First-principles data

Compound, Case, Functional, Remark, "log10 of the site-normalized backward rate constant in s⁻¹ at unit coverages, 300 °C"
the reaction CH2* → CH* + H* on Si-terminated TaSi2(10-12), -, harmonic transition-state theory on r2SCAN+rVV10//rev-vdW-DF2, the same calculation in rev-vdW-DF2 missed its lab check on barriers, 6.3
reaction H2O* + O* → 2 OH* on Ru(0001) precovered with 11.8 O per nm², in-plane cell area 1.02 nm², harmonic transition-state theory on rev-vdW-DF2, this method missed its lab check on clean surfaces' barriers, 9.5